Computed values

Calculations on an isolated pair of neutral I and Au atoms (lowest electronic state found, spin-unrestricted) with scalar-relativistic r²SCAN yield a ⟨S^2⟩ at 0.4 Å separation of 2.01, a ⟨S^2⟩ at 0.45 Å separation of 2.00, a ⟨S^2⟩ at 0.5 Å separation of 2.01, a ⟨S^2⟩ at 0.6 Å separation of 6.01, a ⟨S^2⟩ at 0.7 Å separation of 1.01 and a ⟨S^2⟩ at 0.8 Å separation of 2.01. With r2SCAN, we obtain for the 12 O atoms (those within 4 Å of the defect) at interstitial H (charge -1; as H on metal; nearest metals Ga at 1.6 Å, Ga at 2.0 Å, Zn at 2.6 Å, Zn at 3.1 Å and In at 3.3 Å) in amorphous In-Ga-Zn-O (In:Ga:Zn = 2:1:3) (remark: not checked against measurements; a learned potential made the glass; usually not the lowest form at this charge; without the cell's charged background, about 0.2 eV higher per unit of positive charge) an initial-state ⟨EB(defect) − EB(no defect)⟩ for the O 1s level of the same atoms of -0.06 eV. Calculations on the 10 O atoms (those within 4 Å of the defect) at interstitial H (charge -1; as H on metal; nearest metals Zn at 1.7 Å, Zn at 1.7 Å, Ga at 2.6 Å, Zn at 2.7 Å and Ga at 3.0 Å) in amorphous In-Ga-Zn-O (In:Ga:Zn = 1:3:6) with r2SCAN (remark: not checked against measurements; a learned potential made the glass; usually not the lowest form at this charge; without the cell's charged background, about 0.2 eV higher per unit of positive charge) yield an initial-state ⟨EB(defect) − EB(no defect)⟩ for the O 1s level of the same atoms of -0.14 eV. With CCSD(T)//PBE0-D3(BJ), we obtain for the gas-phase reaction MoO2(NEt2)2 → MoO2(NEt2) + NEt2 (remark: not checked against measurements) a bond dissociation enthalpy at 298 K of 331.3 kJ/mol. With ωB97M-V/C-PCM//B3LYP-D4, we obtain for the aqueous cleavage of the In-O bond of In(OH)2(H2O)-OIn(OH)2(H2O) (a cluster model of In2O3) by HF (3 further explicit waters, etchant at 1 mol/L, a path on which the metal first binds the new group) (remark: this method missed its lab check; includes the metal's uptake of water; the metal may hold too few waters; forms with a further bridge, which can be much lower, were left out) a Gibbs free energy of association of the separated reactants into the reactant complex at 25 °C of -75.0 kJ/mol, a ΔG_TS1 relative to the sum of the isolated reactants (In–F bond making, T = 25 °C) of -39.9 kJ/mol, a Gibbs free energy change from the separated reactants to the bond-intact intermediate bearing a new non-water ligand on the metal center at 25 °C of -113.1 kJ/mol, a ΔG of TS2 vs. separated reactants (In–O cleavage, 25 °C) of -42.8 kJ/mol and a ΔG of the product complex vs. separated reactants (25 °C) of -42.8 kJ/mol. With r²SCAN+rVV10, we obtain for a freestanding HfO₂ membrane with (101) faces and 8 cation layers, derived from the polar oIII polymorph (Pca2_1) (polar axis c, with 1 × (O replaced by N on the positive face and O replaced by F on the negative face) per 36 Å² cell) (remark: not checked against measurements) an effective CN in cation plane 1, counted from the surface toward which the polarization points of 4.7, an effective CN in cation plane 2, counted from the surface toward which the polarization points of 6.2, an effective CN in cation plane 3, counted from the surface toward which the polarization points of 6.8, an effective CN in cation plane 4, counted from the surface toward which the polarization points of 6.7, an effective CN in cation plane 5, counted from the surface toward which the polarization points of 6.7 and an effective CN in cation plane 6, counted from the surface toward which the polarization points of 6.8. With RPBE//rev-vdW-DF2, we obtain for NH adsorbed on Al/Co-terminated CoAl(110) (0.91 nm² cell) (remark: not checked against measurements; the surface itself rearranges) an E_f per adsorbate at 13.2 nm⁻² (average, referenced to NH₃(g) and H₂(g)) of 0.53 eV. With HSE06-D3(BJ)//r²SCAN+rVV10 with a CCSD(T) cluster correction, we obtain for the etch step (*N)3Si(NH2) + HF(g) + H2O(g) → (*N)2SiF(NH2) + *NH + H2O(g) (HF breaking the Si-N back bond, with H2O as the proton's relay) on amorphous Si₃N₄ surface terminated with 4.3 NH₂ and 4.3 NH per nm² (at the Si that starts bonded to N at 1.72, N at 1.75, N at 1.77 and N at 1.77 Å, whose 1.77 Å bond breaks, 1.16 nm² cell) (remark: not checked against measurements; one patch of a glass that a learned potential made; one site of one small amorphous model; the surface is metastable, as it has a lower form) a ΔE_ads of the co-adsorbed reactant pair (negative if favorable) of -1.15 eV.